{"formula": "Au₂Pd₂Mo", "sg": "P3̄m1, no. 164", "xc": "EAM (force field)", "elastic constant C44 [GPa]": 28.01, "Poisson's ratio (Voigt–Reuss–Hill average)": 0.403, "longitudinal acoustic velocity (polycrystalline average) [km s⁻¹]": 3.679, "transverse sound velocity vt of the polycrystalline aggregate [km s⁻¹]": 1.481, "Debye temperature ΘD from the average sound velocity [K]": 197.2}
{"formula": "Pb2HgSnTe4", "sg": "P4mm", "xc": "DFT-LDA", "average DOS within approximately ±0.2 eV of the Fermi level [states/eV per atom]": 0.303, "Voigt–Reuss–Hill shear modulus [GPa]": 21.88, "VRH-averaged elastic modulus E [GPa]": 57.36, "elastic constant C11 [GPa]": 82.82, "elastic constant C12 [GPa]": 51.57, "elastic constant C13 [GPa]": 18.41}
{"formula": "CdCo₂Ge₂", "sg": "C2/m, no. 12", "xc": "HSE06 hybrid DFT", "calculated bandgap energy [eV]": 0.00}
{"formula": "CdZn2S3", "sg": "I-4m2", "case": "+1.5% biaxial strain in the (001) plane", "xc": "r2SCAN meta-GGA", "volume per atom [Å³/atom]": 21.6}
{"formula": "Sn₂GeSi", "sg": "C2, no. 5", "case": "-1.2% uniaxial strain parallel to [100]", "xc": "GGA-PBEsol", "average DOS within approximately ±0.2 eV of the Fermi level [states/eV per atom]": 0.020, "energy relative to the unstrained structure [meV per atom]": 1.133, "uniaxial tensile stress (negative in compression) [GPa]": -1.104}
{"formula": "AlLiSiSe₄", "sg": "I4̄, no. 82", "xc": "PET-OMat-S (machine-learned potential)", "E_form [eV per atom]": -0.80}
{"formula": "Sn₃CuBa", "sg": "I4mm, no. 107", "case": "(100) plane strained biaxially by -1%", "xc": "MACE-MPA-0 (machine-learned potential)", "volume per atom [Å³/atom]": 27.3}
{"formula": "Ba2LuAsO6", "sg": "Fm-3m", "xc": "HSE06 hybrid DFT", "remark": "doubtful", "directionally averaged hole effective mass (harmonic mean) [m₀]": 1.468}
{"formula": "CsHTe", "sg": "P21/m", "xc": "SG4", "E_form [eV per atom]": -0.47}
{"formula": "LiBC", "sg": "P6̄m2, no. 187", "xc": "r2SCAN meta-GGA", "volume per atom [Å³/atom]": 7.7}
{"formula": "Lu2O2Te", "sg": "P-3m1", "case": "+1% biaxial strain in the (10-10) plane, other dimensions held", "xc": "r2SCAN meta-GGA", "calculated smallest valence-to-conduction band gap at the same k-point [eV]": 0.682}
{"formula": "ZnMgSi₂SbP₃", "sg": "P1, no. 1", "xc": "HSE06 hybrid DFT", "E_form [eV per atom]": -0.30}